Simulation summary

One impact of a neutral 25 eV Xe atom on GaN(0001) with an Cl to top-Ga ratio of 3:4 (impinging normally, impact parameters 1.42 Å (Cl, 1.8 Å above the top) and 0.16 Å (Ga, 0.1 Å below the top), slab 0 K) was studied in r2SCAN molecular dynamics (remark: not checked against measurements; one trajectory, not a mean), where its broken-bond count in the slab among the atoms that remain, after relaxation equals 6 and its bond formation count in the slab between the remaining atoms, after relaxing equals 8.